Computed values

Calculations on MoO2Br2* dissociation to MoO2Br* + Br* on NH/Mo(110) with 7.1 NH species/nm² (A = 1.12 nm²) with harmonic transition-state theory on rev-vdW-DF2 (remark: this method missed its lab check on clean surfaces' barriers; the layer rearranges into a higher form than its reference, and a lower one may exist; the layer has a lower arrangement that the search missed; the search may have missed a lower arrangement of the layer; may be too fast, as any rise to the separated fragments isn't counted) yield a log10 of the forward rate coefficient in s⁻¹ at 200 °C of 6.3, a log10 of the forward rate coefficient in s⁻¹ at 300 °C of 7.3 and a log10 of the forward rate coefficient in s⁻¹ at 400 °C of 8.1.